DFT results

Calculations on tetragonal MnIn2 in P4/mmm with DFT-PBEsol yield a formation energy from the elements of 0.1 eV atom⁻¹. Calculations on trigonal ordered Cd0.25Hg0.5Zn0.25S in P3m1 with DFT-PBEsol yield a formation energy from the elements of -0.4 eV atom⁻¹. With r²SCAN+D3(BJ), we obtain for trigonal ordered Al0.5Ga0.5N in P3m1 (12% unlike-species pairs, P3m1 ordering) (remark: doubtful: it includes the strain energy of another functional's geometry) a formation energy from the elements of -1.2 eV atom⁻¹. With PBEsol+D3(BJ), we obtain for orthorhombic ordered MgSn0.5Si0.5N2 in Ama2 (remark: doubtful: it includes the strain energy of another functional's geometry) a formation energy from the elements of -1.0 eV atom⁻¹. With DFT-PBEsol, we obtain for cubic Na2LiNiH6 in Fm-3m a formation energy from the elements of -0.2 eV atom⁻¹. With DFT-HSE06, we obtain for triclinic MgSiAsP in P1 (58% unlike-species pairs, P1 ordering) a formation energy from the elements of -0.4 eV atom⁻¹. Calculations on orthorhombic YAuOS in Cmme with DFT-r2SCAN yield a formation energy from the elements of -2.2 eV atom⁻¹. Calculations on monoclinic Rb2LaInTe4 in P2/m with MS1 yield a formation energy from the elements of -1.1 eV atom⁻¹. With DFT-r2SCAN, we obtain for trigonal LaPtGaO6 in P312 a formation energy from the elements of -1.8 eV atom⁻¹. With LAK, we obtain for hexagonal NbW3S4Se4 in P-6m2 (remark: doubtful: it includes the strain energy of another functional's geometry) a formation energy from the elements of -0.7 eV atom⁻¹. Calculations on rhombohedral In3Ga4P4As3 in R3m with DFT-PBEsol yield a formation energy from the elements of -0.3 eV atom⁻¹. With DFT-HSE06, we obtain for Zr3SiP in Cmcm a formation energy from the elements of -1.1 eV atom⁻¹.